[r2SCAN+rVV10] tetragonal Au2 Ba1 Bi4 (No. 136): theoretical density = 11.03 g cm⁻³, energy relative to the most stable decomposition products = 68 meV per atom, atomisation energy per atom = 3.20 eV atom⁻¹, Fermi-level density of states = 0.47 per eV per atom
[r2SCAN+rVV10] orthorhombic Cd2 Mg1 Se2 Te1 (No. 36), (010) surface: surface energy γ = 0.4 J m-2
[r²SCAN] hexagonal Ag2 Ga2 Hf1 Zr1 (No. 187): theoretical density = 9.59 g cm⁻³, energy relative to the most stable decomposition products = 127 meV per atom, atomisation energy per atom = 4.24 eV atom⁻¹, Fermi-level density of states = 0.52 per eV per atom
[r²SCAN] monoclinic Co2 Lu2 N1 P2 (No. 12): enthalpy of formation = -1.0 eV atom⁻¹
[G₀W₀@r2SCAN] tetragonal Mg5 Se4 Te1 (No. 119), start: r²SCAN: lowest direct E_g^QP (G0W0 from r2SCAN) = 3.86 eV, E_g,dir − E_g (G0W0 on r2SCAN) = 0.17 eV
[the study of doping limits (r2SCAN, against HSE06's band edges)] rhombohedral Al6 Ge5 (No. 167): n-type dopability limit below the conduction-band minimum (CBM) = 0.10 eV, E_F − E_V at the p-type doping limit = -0.27 eV
[r²SCAN] trigonal Cu3 In2 (No. 164): incompressibility = 100 GPa
[HSE06+D3] orthorhombic Al1 B31 N32 (No. 44): total magnetic moment per atom = 0.0 μB per atom
[r2SCAN+rVV10] Al8As7N (F-43m): incompressibility = 83 GPa
[GGA-PBEsol] monoclinic C5 Hf6 N1 (No. 12): mean atomic volume = 12 Å³ per atom
[r²SCAN] rhombohedral Ag17 P1 Pt9 (No. 160), ISPIN = 1: theoretical density = 13.47 g cm⁻³, atomisation energy per atom = 3.88 eV atom⁻¹, Fermi-level density of states = 0.43 per eV per atom
[HSE06, as a correction to r2SCAN+rVV10] melilite-type Ca2ZnSi2O7, (101) surface: HSE06 E_vac − E_VBM at the most stable surface = 7.48 eV, HSE06 electron affinity = 1.51 eV